Relaxed structures from a DFT study of interstitial H near the interface of SiO2 on the polar faces of Al0.25Ga0.75N

They can include metastable forms and reference structures, such as a clean host or a free molecule. Learned potentials proposed many of the starting structures, and made any amorphous part.

A periodic cell (Al40Ga118H13N150O146Si66, charge +1), relaxed in HSE06:
533
Lattice="11.0371 11.4701 0 -11.9201 11.4701 0 0.8757 -0.6175 24.9292" pbc="T T T"
N -9.171 8.835 0.443
N -2.975 7.182 0.487
N 2.31 8.841 0.454
N -3.429 18.656 0.487
N -6.847 11.062 0.593
N 4.641 11.066 0.647
N -2.073 4.157 0.685
N 3.302 5.719 0.72
N 0.166 6.444 0.707
N -6.047 7.929 0.689
N 5.421 7.944 0.686
N -2.509 15.631 0.685
N -5.675 16.365 0.746
N 5.803 16.359 0.743
N 2.86 17.183 0.726
N -0.275 17.915 0.713
N -0.713 9.566 0.849
N -3.684 10.326 0.848
N -1.1 1.132 0.941
N 1.04 3.393 0.858
N 7.793 10.33 0.861
N -10.029 11.884 0.877
N 1.469 11.886 0.858
N -1.531 12.607 0.928
N -4.686 13.376 0.871
N 6.789 13.372 0.886
N 3.694 14.152 0.939
N 0.602 14.863 0.854
N -1.158 21.035 0.853
N -7.778 14.164 0.955
Ga -1.178 7.713 1.239
Ga -7.377 9.3 1.216
Ga -1.62 19.183 1.238
Ga -0.319 4.697 1.346
Ga -3.442 5.411 1.254
Ga 1.924 7.025 1.276
Ga -4.252 8.516 1.31
Ga 7.226 8.512 1.316
Ga 4.091 9.283 1.253
Al -10.416 10.064 1.286
Al 1.06 10.063 1.289
Ga -8.165 12.317 1.321
Ga -0.76 16.169 1.347
Ga -3.886 16.878 1.251
Ga 1.485 18.504 1.272
Ga -2.454 2.397 1.42
Ga 2.796 3.971 1.429
Al 5.026 6.172 1.378
Al -1.983 10.858 1.44
Ga -5.12 11.557 1.355
Ga 6.385 11.563 1.414
Ga 3.309 12.321 1.361
Ga -2.898 13.865 1.407
Ga 2.353 15.444 1.434
Al 4.583 17.646 1.381
Al 0.602 1.654 1.468
Al 9.501 10.856 1.456
Al 0.164 13.126 1.461
Ga -6.004 14.641 1.503
Ga 5.47 14.641 1.508
N -3.439 5.451 3.239
N -1.198 7.722 3.213
N -7.365 9.227 3.217
N 4.112 9.229 3.234
N 1.111 9.987 3.201
N -3.879 16.922 3.238
N -1.641 19.191 3.214
N 0.668 21.452 3.202
N 0.633 1.645 3.328
N -0.305 4.692 3.287
N 5.012 6.223 3.276
N 1.977 7.015 3.256
N -4.312 8.486 3.255
N 7.164 8.488 3.26
N -2.027 10.798 3.309
N 9.451 10.795 3.322
N -5.139 11.56 3.302
N 6.342 11.561 3.336
N -8.186 12.326 3.289
N 3.294 12.327 3.305
N 0.197 13.113 3.32
N -2.937 13.877 3.348
N -0.744 16.161 3.288
N 4.572 17.689 3.277
N 1.537 18.484 3.255
N 2.814 4 3.361
N 8.539 13.878 3.358
N -6.004 14.678 3.413
N 5.471 14.677 3.414
N 2.375 15.467 3.362
Ga 1.037 3.439 3.948
Ga -2.081 4.214 3.931
Al 3.268 5.75 3.911
Ga 0.168 6.482 3.879
Ga -2.961 7.225 3.895
Al -6.049 7.991 3.865
Al 5.431 7.986 3.875
Al 2.386 8.758 3.892
Ga -0.692 9.502 3.863
Ga -3.813 10.277 3.916
Ga 7.673 10.269 3.936
Ga -6.898 11.021 3.919
Ga 4.58 11.02 3.942
Ga -9.962 11.798 3.879
Ga 1.511 11.798 3.89
Ga -1.589 12.596 3.929
Ga 9.891 12.596 3.938
Ga -7.791 14.127 3.948
Ga 0.595 14.908 3.949
Ga -2.523 15.681 3.925
Al -5.593 16.447 3.92
Al 5.884 16.45 3.925
Al 2.827 17.222 3.911
Ga -0.271 17.953 3.877
Ga -3.4 18.691 3.897
Al 1.95 20.229 3.883
Ga -1.128 20.97 3.867
Ga -4.703 13.345 3.968
Ga 6.777 13.353 3.986
Ga 3.687 14.132 3.963
N 3.238 5.757 5.81
N 0.19 6.452 5.848
N -2.951 7.247 5.845
N -6.058 8.026 5.774
N 5.421 8.027 5.781
N 2.408 8.739 5.812
N -0.699 9.513 5.808
N -9.977 11.81 5.822
N 1.502 11.81 5.828
N -5.59 16.445 5.813
N 5.888 16.443 5.817
N 2.797 17.226 5.811
N -0.25 17.922 5.848
N -3.393 18.717 5.846
N 1.968 20.209 5.808
N -1.139 20.982 5.812
N 0.999 3.445 5.876
N -2.034 4.216 5.873
N -3.85 10.309 5.87
N 7.629 10.308 5.883
N -6.875 11.008 5.881
N 4.602 11.009 5.895
N -1.595 12.583 5.861
N 9.882 12.583 5.869
N -4.723 13.31 5.9
N 6.754 13.313 5.913
N -7.801 14.12 5.885
N 3.678 14.121 5.894
N 0.559 14.914 5.876
N -2.474 15.685 5.869
Al 1.932 6.981 6.421
Al -7.33 9.254 6.447
Ga -2.043 10.782 6.445
Al 1.491 18.453 6.421
Ga 0.623 1.623 6.472
Ga 2.785 3.959 6.454
Al -0.291 4.696 6.453
Ga -3.395 5.466 6.519
Ga 5.016 6.246 6.5
Ga -1.172 7.744 6.458
Ga -4.3 8.508 6.494
Ga 7.18 8.505 6.502
Al 4.147 9.252 6.455
Ga 1.058 10.031 6.456
Ga 9.44 10.781 6.453
Al -5.15 11.557 6.481
Al 6.33 11.558 6.492
Ga -8.216 12.311 6.477
Ga 3.26 12.313 6.487
Ga 0.178 13.094 6.473
Ga -2.934 13.868 6.454
Ga 8.547 13.869 6.463
Ga -6.019 14.658 6.485
Ga 5.46 14.661 6.498
Ga 2.342 15.431 6.46
Al -0.733 16.167 6.452
Ga -3.836 16.934 6.515
Ga 4.574 17.72 6.501
Ga -1.612 19.213 6.459
Ga 0.621 21.502 6.453
N -0.293 4.665 8.335
N 1.932 6.959 8.322
N -0.734 16.135 8.334
N 1.492 18.43 8.322
N 0.653 1.576 8.413
N 2.813 3.918 8.387
N -1.2 7.769 8.402
N -7.296 9.23 8.359
N 4.182 9.23 8.364
N -10.409 10.092 8.416
N 1.068 10.092 8.417
N -2.037 10.766 8.379
N 9.442 10.766 8.386
N -5.157 11.576 8.375
N 6.322 11.577 8.384
N -8.245 12.353 8.43
N 3.233 12.354 8.438
N 0.21 13.047 8.413
N -2.94 13.854 8.371
N 8.538 13.854 8.378
N -6.052 14.697 8.438
N 5.426 14.698 8.448
N 2.371 15.389 8.392
N -1.64 19.239 8.403
N -3.442 5.443 8.469
N 5.064 6.245 8.491
N -4.342 8.48 8.457
N 7.138 8.48 8.462
N -3.882 16.913 8.465
N 4.622 17.715 8.493
Ga 0.119 6.46 8.934
Ga 2.384 8.758 8.908
Al -7.801 14.145 8.934
Al 3.677 14.147 8.944
Ga -0.321 17.931 8.934
Ga 1.945 20.23 8.909
Ga 1.035 3.389 9.034
Ga -2.061 4.165 9.017
Ga 3.281 5.681 9.025
Ga -3.818 10.281 8.996
Ga 7.662 10.281 9.001
Ga -6.915 11.039 9.02
Ga 4.564 11.039 9.024
Al -9.962 11.837 9.042
Al 1.514 11.837 9.043
Ga -1.61 12.57 8.968
Ga 9.872 12.571 8.97
Ga -4.71 13.378 9.017
Ga 6.769 13.379 9.026
Ga 0.592 14.86 9.036
Ga -2.502 15.634 9.013
Ga 2.839 17.154 9.029
Ga -2.963 7.239 9.102
Al -6.053 8.007 9.147
Al 5.426 8.004 9.147
Ga -0.701 9.535 9.071
Al -5.597 16.42 9.132
Al 5.88 16.422 9.139
Ga -3.402 18.707 9.102
Ga -1.138 21.005 9.071
N 2.359 8.684 10.84
N -7.833 14.192 10.77
N 3.645 14.191 10.781
N 1.919 20.156 10.842
N -2.046 4.102 10.926
N 0.156 6.483 10.856
N -3.784 10.289 10.912
N 7.695 10.289 10.918
N -1.621 12.583 10.869
N 9.858 12.585 10.872
N -2.486 15.573 10.923
N -0.284 17.954 10.856
N 0.992 3.305 10.978
N 3.205 5.72 11.007
N -2.943 7.238 11.041
N -6.948 11.018 11.008
N 4.53 11.018 11.011
N -9.929 11.854 10.994
N 1.546 11.852 10.992
N -4.666 13.382 10.965
N 6.811 13.381 10.974
N 0.551 14.776 10.98
N 2.763 17.191 11.012
N -3.383 18.708 11.04
N -6.135 8.076 11.138
N 5.344 8.075 11.136
N -0.653 9.576 11.068
N -5.606 16.399 11.094
N 5.87 16.399 11.101
N -1.091 21.046 11.069
Al 1.877 6.949 11.16
Al 1.435 18.422 11.163
Ga -0.282 4.669 11.517
Ga -2.047 10.829 11.533
Ga 9.436 10.828 11.528
Ga -5.127 11.579 11.51
Ga 6.351 11.579 11.518
Ga -8.119 12.465 11.484
Ga 3.353 12.461 11.482
Al 0.104 13.006 11.55
Al -2.898 13.836 11.543
Al 8.581 13.836 11.547
Ga -0.723 16.14 11.518
Al 0.547 1.535 11.552
Ga 2.749 3.888 11.641
Al 3.942 9.327 11.642
Ga -10.302 10.044 11.559
Ga 1.173 10.043 11.554
Ga -6.1 14.548 11.57
Ga 5.377 14.547 11.582
Ga 2.305 15.361 11.648
Ga -3.319 5.404 11.66
Ga -1.146 7.734 11.731
Ga -4.259 8.539 11.677
Ga 7.22 8.536 11.675
Al -7.537 9.329 11.651
Ga -3.759 16.873 11.658
Ga -1.586 19.204 11.732
Ga 4.971 6.214 11.793
Ga 4.529 17.687 11.8
O -6.848 13.461 13.027
O 4.631 13.459 13.043
O -8.796 9.701 13.107
O 2.677 9.712 13.095
O 0.227 0.938 13.165
H 2.806 3.783 13.165
H -0.932 7.848 13.25
O -0.211 12.411 13.163
O -2.604 13.604 13.233
O 8.869 13.598 13.237
H 2.361 15.257 13.173
O -0.111 5.145 13.253
O -4.99 11.397 13.28
O 6.482 11.385 13.289
O -0.545 16.616 13.253
H -1.376 19.319 13.25
O -2.8 5.24 13.378
O -3.952 8.917 13.442
O 7.528 8.909 13.443
O -3.231 16.717 13.374
O 4.963 6.068 13.623
O 4.518 17.538 13.631
O -2.403 11.042 13.719
O 9.073 11.037 13.727
Si -1.625 12.55 13.942
Si 9.851 12.546 13.944
Si -3.986 10.409 14.026
Si 7.496 10.399 14.026
Si -1.41 5.232 14.184
Si -1.844 16.706 14.184
Si -6.718 13.739 14.637
O 3.238 7.681 14.666
Si -8.488 9.274 14.695
Si 2.977 9.26 14.672
Si 4.753 13.728 14.654
O 2.817 19.164 14.7
O -5.549 14.885 14.775
O 5.925 14.865 14.808
O 4.362 10.025 14.921
O -7.11 10.056 14.924
Si 4.124 6.349 14.966
Si 3.694 17.825 14.983
O -8.192 14.169 15.147
O -1.319 4.001 15.223
O 2.996 5.208 15.233
O -1.411 6.547 15.166
O 3.282 14.165 15.167
O -1.756 15.474 15.222
O -1.843 18.019 15.17
O 2.565 16.682 15.259
O -0.855 1.454 15.478
O -4.568 10.469 15.546
O 6.907 10.452 15.547
O -1.291 12.927 15.475
O -6.303 12.487 15.554
O 5.149 12.461 15.571
O 1.154 3.219 15.675
O 0.713 14.697 15.698
Si 2.685 3.731 15.815
O -9.623 9.564 15.814
O 1.838 9.555 15.786
Si 5.365 10.89 15.832
Si 2.245 15.205 15.835
O -3.742 5.57 15.906
Si -6.109 10.918 15.851
O -4.181 17.05 15.896
Si -0.41 2.943 15.998
Si -0.856 14.416 16.005
Si -4.806 15.534 16.068
Si 6.672 15.528 16.091
O -6.427 6.557 16.347
O 5.029 6.562 16.337
Si -2.552 6.655 16.285
Si -2.989 18.129 16.284
O -2.876 8.247 16.524
O 8.616 8.255 16.52
O -0.607 9.653 16.637
O -1.031 21.13 16.649
O -3.787 14.473 16.735
O 7.697 14.471 16.753
Si 0.923 9.392 17.125
O -5.997 15.724 17.154
O 5.489 15.723 17.186
Si 0.499 20.877 17.158
Si -2.052 9.383 17.347
Si 9.443 9.386 17.346
O 4.897 10.515 17.344
O -6.585 10.576 17.349
O 2.959 3.78 17.387
O 2.526 15.242 17.409
O -0.847 3.046 17.568
O -2.915 10.728 17.637
O 8.565 10.732 17.627
O -1.303 14.511 17.571
Si 5.578 5.747 17.663
O -2.02 6.171 17.737
Si 5.149 17.224 17.682
O -2.471 17.644 17.74
O 1.047 7.938 17.88
O 0.615 19.423 17.914
Si -2.395 2.965 18.077
Si -2.857 14.426 18.07
O 1.402 10.532 18.2
O -10.085 10.551 18.234
O -4.56 6.264 18.516
O 6.903 6.269 18.493
Si 3.115 4.601 18.742
O 4.379 5.617 18.729
Si 2.67 16.094 18.749
O 3.938 17.102 18.738
O -1.634 8.906 18.842
Si 4.913 11.085 18.837
O -2.077 20.386 18.846
Si -3.042 5.772 18.927
Si -6.574 11.027 18.898
Si 8.015 11.519 18.948
O -3.047 13.049 18.871
O 8.451 13.057 18.879
Si -3.505 17.237 18.917
O 1.822 5.554 18.96
Si -3.485 11.509 18.962
O 4.009 12.424 18.971
O 1.365 17.02 18.962
O -2.88 4.161 19.073
O -7.473 12.367 19.095
O -3.345 15.627 19.059
Si 1.382 7.079 19.235
O -5.056 11.434 19.184
O 6.425 11.469 19.172
Si 0.922 18.547 19.268
Si 1.18 11.099 19.711
O 3.348 3.426 19.813
O -7.062 9.75 19.791
Si -10.271 11.092 19.763
O 2.922 14.917 19.832
O 2.653 7.848 19.907
O 4.458 9.924 19.948
O 1.645 12.634 19.918
O 2.079 1.162 19.993
Si 3.11 13.332 19.989
O 2.161 19.27 20.006
O -0.351 10.904 20.127
Si -8.362 13.32 20.076
Si -1.566 9.845 20.167
Si 9.918 9.844 20.178
O 11.147 10.879 20.177
O -2.541 6.49 20.28
O 0.133 6.937 20.276
O -2.869 10.769 20.269
O 8.607 10.773 20.26
O -3.028 17.957 20.278
O -0.36 18.379 20.268
Si -8.233 9.102 20.711
Si 3.204 9.127 20.696
O -9.387 10.231 20.802
O 2.049 10.243 20.774
Si -1.274 7.142 21.048
Si -1.756 18.601 21.045
O -1.43 8.734 21.311
O -1.917 20.192 21.316
H 5.211 10.65 21.361
O 3.93 13.241 21.39
O -7.581 13.356 21.487
O -6.121 11.222 22.1
O 5.533 11.223 22.09
O -7.85 8.657 22.235
O 3.617 8.702 22.208
O -1.362 6.483 22.56
Si -6.675 12.635 22.588
Si 4.807 12.661 22.564
O -1.842 17.954 22.56
O 5.381 4.249 23.217
O 1.6 7.286 23.234
O -5.335 8.634 23.175
O 6.088 8.665 23.165
O -0.004 4.283 23.284
O 6.012 13.374 23.323
O 4.89 15.583 23.26
O -0.443 15.779 23.282
O 1.117 18.788 23.258
O -1.263 1.908 23.393
O -2.695 4.073 23.368
O 2.77 4.688 23.353
O -4.055 6.253 23.403
O 7.384 6.285 23.391
O -5.495 13.431 23.368
O -1.678 13.404 23.376
O -3.134 15.581 23.393
O 2.324 16.172 23.352
O 1.562 0.885 23.523
O 4.651 6.643 23.548
Ga -5.448 10.376 23.531
O 1.15 12.342 23.506
O 4.283 18.041 23.526
O -2.742 8.344 23.569
O 8.698 8.348 23.584
Si 2.721 8.361 23.558
O 10.352 10.348 23.633
O -1.128 10.361 23.633
O -3.706 10.913 23.583
O 7.782 10.917 23.589
O 3.747 11.995 23.639
Si 2.256 19.859 23.553
Ga 1.207 5.554 23.686
Si -2.503 6.764 23.678
O 2.007 9.838 23.686
O -9.463 9.872 23.684
Ga 6.073 10.354 23.702
O -7.784 12.132 23.736
Ga -4.896 15.192 23.725
Ga 6.589 15.206 23.733
Ga 0.764 17.048 23.689
Si -2.976 18.23 23.68
Si -1.263 3.454 23.798
Si 4.213 5.089 23.85
Si -5.308 7.232 23.844
Si 6.135 7.251 23.844
Si -1.7 14.946 23.797
Ga -0.177 0.591 23.893
Ga -0.612 12.073 23.881
Si 3.775 16.531 23.859
Si -2.6 9.868 24.011
Si 8.889 9.863 24.026
Si -9.189 11.421 24.05
Si 2.294 11.383 24.037
H 1.945 2.752 24.764
H 0.106 9.048 24.76
H -3.849 12.726 24.777
H 7.647 12.712 24.793
H 1.502 14.234 24.761
H -0.336 20.518 24.764
H -6.808 13.577 24.872
H 4.661 13.576 24.858
